We ran optB88-vdW//rev-vdW-DF2 on the loss of one H atom from adsorbed (CH3)3CNH2 to the Rh(111) surface, leaving CH3C(CH2)(CH3)NH2* and H*, at a CO precoverage of 7.9 per nm² (1.01 nm² cell) (remark: the same calculation in rev-vdW-DF2 missed its lab check on clean surfaces' barriers; any barrier to entering the layer is left out) and found that its TS energy vs. gas-phase reactant is -1.06 eV.
We ran r2SCAN on He bound to the Al vacancy in Ni-Al compound Ni2Al3 (P-3m1) (the lowest of the inequivalent Al sites, He next to 5 Ni and 3 Al) (remark: rough, from a coarse k-mesh) and found that its relaxation volume is 2.1 Å3.
When perovskite SrZrO3 with 2 Er substituting for Zr and 1 O vacancy per 8 formula units (lowest arrangement found, stress-free, space group Pm, pseudocubic axes a ≤ b ≤ c) is calculated with LDA (remark: not checked against measurements), the a is 4.060 Å, the b-axis length is 4.086 Å, the lattice constant c is 4.095 Å, the V per formula unit is 67.91 Å3, the mean octahedron–anion–octahedron bond angle is 152.7 ° and the largest departure of a unit-cell angle from 90° is 0.7 °.
We ran RPBE on r²SCAN+rVV10 geometries on a capacitor stack at 0 V (film: wurtzite AlN (0001), both electrodes: Ru (0001)) (8 cation planes thick, hcp Ru strained to fit the film, abrupt single-domain model, with 1 N added for each outermost cation at its top interface) (remark: not checked against measurements) and found that its average electron barrier of the two contacts, poled up minus poled down is -0.09 eV and its areal energy difference ΔE/A (polarised up minus polarised down) is -2.92 J m⁻².
We ran r²SCAN+rVV10 on a Cl atom (bonded to Hf of the surface) of the adsorbed product of the step SiCl3* → SiCl2* + Cl* (earlier: Si2Cl6 dissociates at its bond to SiCl3; SiCl3 = trichlorosilyl) on clean m-HfO2(-111) (coverage 0.76 per nm²) (remark: the product may have lower forms) and found that its bond length between adsorbate Cl and surface Hf is 2.46 Å and its z − z(top heavy atom of the adsorbate-free surface) is 1.1 Å.
We ran r²SCAN on r²SCAN+rVV10 geometries on a surface C atom (bonded to 3 Si, and to Si of the adsorbate; 0.1 Å above the adsorbate-free surface's top heavy atom) beside reacted SiMe3(NMe2) (split into C4H12NSi (on C and Si) and CH3 (on Si)) on clean 4H-SiC(11-20) surface (coverage 0.93 per nm²) (remark: other products may be lower) and found that its ground-state QTAIM charge of C is -2.73 e and its Bader charge on C in the core-hole state, including the charge of the hole is -2.37 e.
We ran HSE06 on a vacancy of Mg in MgO (Fm-3m) (net spin 3 μB at charge +1 and 2 μB at charge 0) and found that its ε(+/0) − Ev is 0.33 eV and its Ec − ε(+/0) is 6.21 eV.
We ran r²SCAN+rVV10 on a vacuum-separated ZrO2 (010) slab containing 6 cation planes and constructed from the non-centrosymmetric orthorhombic structure (space group Pca2_1) (polar axis c, 2×1 cell, bare, doped with 1 Al for Zr and 1 interstitial H per 54 Å² cell, dopants in the second cation layer) (remark: not checked against measurements) and found that its dopant solution energy (sources: corundum and H2O, sink: monoclinic ZrO2) is -0.404 eV per Al and its Δ(E_vac,near − E_vac,far) on doping (faces near to and far from the dopants) is -0.17 eV.